According to DFT-r2SCAN, ordered In0.5Ga2.5BAs4 in R3m, no. 160 has a lattice constant a of 3.901 Å, a lattice constant c of 77.20 Å, a density of 5.309 g/cm³ and a mean distance to the nearest neighbour of 2.327 Å. According to DFT-HSE06, ZnTl3AsSe4 in P1 (+0.5% biaxial strain in the (001) plane) has a lattice constant a of 6.001 Å, a lattice constant b of 7.289 Å, a lattice constant c of 7.304 Å, a density of 6.666 g/cm³, a mean distance to the nearest neighbour of 2.564 Å and a shortest distance from Tl to its first shell of neighbours of 2.653 Å. According to DFT-r2SCAN, WMoP2As2 in Cm has a lattice constant a of 11.50 Å, a lattice constant b of 3.215 Å, a lattice constant c of 5.146 Å, a density of 8.580 g/cm³, a mean distance to the nearest neighbour of 2.354 Å and a β of the conventional cell of 90.05 °. At the DFT-r2SCAN level, Ti3Pd5 in P4/mmm (at 20 GPa) shows a lattice constant a of 3.175 Å, a lattice constant c of 11.13 Å, a density of 10.01 g/cm³, a mean distance to the nearest neighbour of 2.589 Å, a shortest distance from Ti to its first shell of neighbours of 2.542 Å and a longest distance from Ti to its first shell of neighbours of 3.175 Å. In the lab, Ti3Pd5 (tetragonal tP8, P4/mmm) at ambient pressure shows a = 3.263, c = 11.436 Å. According to DFT-r2SCAN, hcp Al in P63/mmc (-0.8% uniaxial strain along [0001]) (remark: doubtful: the k-mesh, or the interpolation on it, may be too coarse) has a lattice constant a of 2.823 Å, a mean distance to the nearest neighbour of 2.817 Å, a shortest distance from Al to its first shell of neighbours of 2.817 Å, a longest distance from Al to its first shell of neighbours of 2.823 Å and a mean transverse strain of 0.078 %. At the HSE06+D3 level, C2H6Hg in P21/c (at 2 GPa) shows a lattice constant a of 7.020 Å, a lattice constant b of 7.686 Å, a lattice constant c of 7.144 Å, a density of 4.482 g/cm³, a mean distance to the nearest neighbour of 1.201 Å and a shortest distance from H to its first shell of neighbours of 1.086 Å. At the DFT-HSE06 level, SnPbMg2S4 in P2/m, no. 10 shows a lattice constant a of 6.761 Å, a lattice constant b of 3.905 Å, a lattice constant c of 6.910 Å, a density of 4.841 g/cm³, a mean distance to the nearest neighbour of 2.717 Å and a β of the conventional cell of 109.0 °. According to r²SCAN+D3(BJ), zirconium(IV) telluride (ZrTe2) in P6_3mc, no. 186 has a lattice constant a of 3.986 Å, a lattice constant c of 13.73 Å, a density of 6.088 g/cm³ and a mean distance to the nearest neighbour of 2.903 Å. Experimentally, ZrTe2 (P-3m1) has a density of 6.38 g/cm³. At the DFT-r2SCAN level, Ni3Pt4Mo in I4/mmm, no. 139 (at 1.5 GPa) shows a lattice constant a of 3.831 Å, a lattice constant c of 14.71 Å, a density of 16.19 g/cm³, a mean distance to the nearest neighbour of 2.630 Å, a shortest distance from Pt to its first shell of neighbours of 2.617 Å and a longest distance from Pt to its first shell of neighbours of 2.709 Å. According to DFT-PBEsol, Mn2VSi in P4/mmm, no. 123 has a lattice constant a of 3.917 Å, a lattice constant c of 2.870 Å, a density of 7.124 g/cm³, a mean distance to the nearest neighbour of 2.428 Å, a shortest distance from Mn to its first shell of neighbours of 2.428 Å and a longest distance from Mn to its first shell of neighbours of 2.428 Å. According to DFT-HSE06, AlGa6P6As in R3m, no. 160 (at 4 GPa) has a lattice constant a of 3.831 Å, a lattice constant c of 65.70 Å, a density of 4.211 g/cm³, a mean distance to the nearest neighbour of 2.339 Å, a shortest distance from P to its first shell of neighbours of 2.330 Å and a longest distance from P to its first shell of neighbours of 2.343 Å. According to DFT-r2SCAN, Co2CuFeLa4Ge8 in Cm, no. 8 (at 7.5 GPa) has a lattice constant a of 8.432 Å, a lattice constant b of 8.304 Å, a lattice constant c of 8.597 Å, a density of 7.818 g/cm³, a mean distance to the nearest neighbour of 2.516 Å and a shortest distance from Ge to its first shell of neighbours of 2.252 Å. According to DFT-PBEsol, GaMn3 in P6_3/mmc, no. 194 (at 4 GPa) (remark: not the ground state) has a lattice constant a of 5.032 Å, a lattice constant c of 4.067 Å, a density of 8.736 g/cm³, a mean distance to the nearest neighbour of 2.439 Å, a shortest distance from Mn to its first shell of neighbours of 2.413 Å and a longest distance from Mn to its first shell of neighbours of 2.618 Å. Measurements on GaMn3 (D0_19, P63/mmc) find a = 5.31, c = 4.358 Å (sputtered film on Ru (0001)). Measurements on GaMn3 (tetragonal, I4/mmm) at ambient pressure find a density of 7184 kg/m³ (300 K, from X-ray cell). According to DFT-r2SCAN, Ti5Pb in Cmmm (+0.5% biaxial strain in the (001) plane) has a lattice constant a of 4.119 Å, a lattice constant b of 13.30 Å, a lattice constant c of 4.008 Å, a density of 6.755 g/cm³, a mean distance to the nearest neighbour of 2.851 Å and a shortest distance from Ti to its first shell of neighbours of 2.840 Å. According to DFT-r2SCAN, AlHf4C3 in P6_3/mmc, no. 194 (+0.5% biaxial strain in the (11-20) plane) has a lattice constant a of 3.292 Å, a lattice constant c of 25.02 Å, a density of 11.03 g/cm³, a mean distance to the nearest neighbour of 2.350 Å, a shortest distance from C to its first shell of neighbours of 2.224 Å and a longest distance from C to its first shell of neighbours of 2.389 Å. At the DFT-r2SCAN level, Ni3Co6NbTi2 in R3m, no. 160 (-1% biaxial strain in the (11-20) plane) shows a lattice constant a of 5.047 Å, a lattice constant c of 18.25 Å, a density of 8.807 g/cm³, a mean distance to the nearest neighbour of 2.429 Å, a shortest distance from Ti to its first shell of neighbours of 2.461 Å and a longest distance from Ti to its first shell of neighbours of 2.585 Å. According to r²SCAN+D3(BJ), TiNb3S8 in P-3m1 (-1% biaxial strain in the (0001) plane) has a lattice constant a of 6.676 Å, a lattice constant c of 5.872 Å, a density of 4.271 g/cm³, a mean distance to the nearest neighbour of 2.438 Å, a shortest distance from Ti to its first shell of neighbours of 2.421 Å and a longest distance from Ti to its first shell of neighbours of 2.421 Å. At the DFT-r2SCAN level, Nb2Ta2CN in P3m1, no. 156 shows a lattice constant a of 3.120 Å, a lattice constant c of 9.790 Å, a density of 11.55 g/cm³ and a mean distance to the nearest neighbour of 2.180 Å. At the DFT-HSE06 level, RbTlAg2Te2 in P-3m1 (P-3m1 order with 25% unlike pairs) shows a lattice constant a of 4.810 Å, a lattice constant c of 9.884 Å, a density of 6.378 g/cm³ and a mean distance to the nearest neighbour of 3.077 Å. At the rev-vdW-DF2 level, NbW3S7Se in P3m1 (at 1 GPa) shows a lattice constant a of 3.210 Å, a lattice constant c of 24.47 Å, a density of 7.209 g/cm³, a mean distance to the nearest neighbour of 2.438 Å, a shortest distance from Nb to its first shell of neighbours of 2.436 Å and a longest distance from Nb to its first shell of neighbours of 2.576 Å. At the DFT-r2SCAN level, IrCoRhV in Pmmm, no. 47 (-1.6% biaxial strain in the (001) plane) shows a lattice constant a of 3.549 Å, a lattice constant b of 3.682 Å, a lattice constant c of 3.816 Å, a density of 13.49 g/cm³, a mean distance to the nearest neighbour of 2.557 Å and a shortest distance from Co to its first shell of neighbours of 2.557 Å. According to r²SCAN+D3(BJ), SnVW2S8 in Imm2, no. 44 (-2.25% biaxial strain in the (010) plane) has a lattice constant a of 3.193 Å, a lattice constant b of 24.75 Å, a lattice constant c of 5.569 Å, a density of 5.990 g/cm³, a mean distance to the nearest neighbour of 2.402 Å and a shortest distance from S to its first shell of neighbours of 2.360 Å. At the r²SCAN+D3(BJ) level, HfSn4Se10 in P-3m1 (-0.5% biaxial strain in the (0001) plane) shows a lattice constant a of 3.789 Å, a lattice constant c of 31.26 Å, a density of 6.165 g/cm³, a mean distance to the nearest neighbour of 2.696 Å, a shortest distance from Hf to its first shell of neighbours of 2.673 Å and a longest distance from Hf to its first shell of neighbours of 2.673 Å. At the DFT-PBEsol level, ScFeLa2Se6 in Fm-3m, no. 225 shows a lattice constant a of 9.697 Å, a density of 6.210 g/cm³, a mean distance to the nearest neighbour of 2.560 Å, a shortest distance from Fe to its first shell of neighbours of 2.315 Å and a longest distance from Fe to its first shell of neighbours of 2.315 Å.